| crystal | space group | method | ρ_calc [g cm⁻³] | E_hull (compound itself excluded from the hull) [meV per atom] | energy of cohesion [eV atom⁻¹] |
|---|---|---|---|---|---|
| triclinic lithium iron(III) pyrophosphate (LiFeP₂O₇) | P1̄, #2 | DFT-r2SCAN | 3.12 | 46 | 5.24 |
| monoclinic Cu₂MoO₆ | C2/m, #12 | DFT-r2SCAN | 4.62 | 37 | 4.62 |